Calculated properties

Calculations on the (110) face of RhVHf2 (space group P4/mmm) (9.1 Å slab) with DFT-PBEsol yield a density of states within about 0.2 eV of the Fermi energy of 1.060 states/eV per atom.
With DFT-PBE, we obtain for the (101) face of theta-CuAl2 (7.6 Å slab) a density of states within about 0.2 eV of the Fermi energy of 0.374 states/eV per atom.
With DFT-r2SCAN, we obtain for the (010) face of NiPdGe2 (space group Pmc2_1) (6.0 Å slab) a density of states within about 0.2 eV of the Fermi energy of 0.574 states/eV per atom.
With DFT-PBE, we obtain for the (010) face of AuCu (space group C2/m) (9.6 Å slab) a density of states within about 0.2 eV of the Fermi energy of 0.311 states/eV per atom.
With rev-vdW-DF2, we obtain for a (100) slab of InSb (indium(III) antimonide) (thickness t ≈ 12 Å) a density of states within about 0.2 eV of the Fermi energy of 0.353 states/eV per atom.
Calculations on a (110) slab of Al2CuIr (approx. thickness 8 Å, Ta instead of the outermost Al) with DFT-PBE yield a density of states within about 0.2 eV of the Fermi energy of 0.629 states/eV per atom.
Calculations on the (001) surface of W2Mo (space group I4/mmm) (4.7 Å film) with PW91 yield a density of states within about 0.2 eV of the Fermi energy of 1.942 states/eV per atom.
Calculations on a (010) slab of MnCrAs2 (~12 Å thick, indexed on the ordered crystal's axes, outermost Cr replaced by V) with revPBE yield a density of states within about 0.2 eV of the Fermi energy of 0.847 states/eV per atom, an electron spin polarization in an energy window around E_F of 8.92 % and a largest on-site spin moment of 2.029 Bohr magnetons.
Calculations on the (110) face of Zn2SrN2 (space group P2/m) (7.6 Å slab) with DFT-PBEsol yield a density of states within about 0.2 eV of the Fermi energy of 0.159 states/eV per atom.
With DFT (LDA), we obtain for TiSi2-type titanium digermanide a density of states within about 0.2 eV of the Fermi energy of 0.376 states/eV per atom.
With DFT-PBEsol, we obtain for the (001) face of C54 titanium disilicide (space group Fddd) (4.3 Å slab) a density of states within about 0.2 eV of the Fermi energy of 0.799 states/eV per atom.
With DFT-PBE, we obtain for PtTiSi2 (space group Pmn2_1) a density of states within about 0.2 eV of the Fermi energy of 0.351 states/eV per atom.
With DFT (LDA), we obtain for antifluorite magnesium stannide (space group Fm-3m) (remark: doubtful) a density of states within about 0.2 eV of the Fermi energy of 0.083 states/eV per atom.
Calculations on the (001) face of PtCoSi2 (space group P2_1) (4.7 Å slab) with DFT-PBEsol yield a density of states within about 0.2 eV of the Fermi energy of 0.534 states/eV per atom.
With DFT (LDA), we obtain for a two-dimensional (2D) nanosheet of 3R-tantalum(IV) sulfide (space group R3m) (2-layer stack) a density of states within about 0.2 eV of the Fermi energy of 0.742 states/eV per atom.
Calculations on the (100) surface of Ta2Si (space group I4/mcm) (9.2 Å film) with DFT-PBE yield a density of states within about 0.2 eV of the Fermi energy of 0.869 states/eV per atom.
With DFT-PBEsol, we obtain for the (11-20) surface of TiCu (space group P-6m2) (4.1 Å film) a density of states within about 0.2 eV of the Fermi energy of 1.346 states/eV per atom.
Calculations on the (001) face of Nb (niobium metal) (space group Im-3m) (14.7 Å slab) with DFT-PBE yield a density of states within about 0.2 eV of the Fermi energy of 1.161 states/eV per atom.
Calculations on a (001) slab of NiSi (nickel monosilicide) (approx. thickness 9 Å, Ir instead of the outermost Ni) with DFT-PBE yield a density of states within about 0.2 eV of the Fermi energy of 0.415 states/eV per atom.
Calculations on the (100) face of GeSi3 (space group C2) (d_slab = 13.5 Å, hydrogen termination) with DFT-PBEsol (remark: doubtful) yield a density of states within about 0.2 eV of the Fermi energy of 0.036 states/eV per atom.
With DFT-PBE, we obtain for NbW (space group Cmme) a density of states within about 0.2 eV of the Fermi energy of 0.648 states/eV per atom.
With DFT-PBE, we obtain for the (10-10) surface of MnCoS2 (space group P-3m1) (11.3 Å film) (remark: doubtful) a density of states within about 0.2 eV of the Fermi energy of 0.614 states/eV per atom, an electron spin polarization in an energy window around E_F of 19.69 % and a largest on-site spin moment of 2.635 Bohr magnetons.
With DFT (LDA), we obtain for the (010) face of GaLi2 (space group Cmcm) (18.7 Å slab) a density of states within about 0.2 eV of the Fermi energy of 0.352 states/eV per atom.
Calculations on a (010) slab of TiSi (titanium monosilicide) (thickness t ≈ 8 Å) with DFT-PBEsol yield a density of states within about 0.2 eV of the Fermi energy of 0.873 states/eV per atom.